Calculated properties

Calculations on Pd5Ni (101) in P4/mmm (slab thickness = 10.6 Å) with GGA-PBEsol yield a total magnetic moment per atom of 0.39 μB per atom.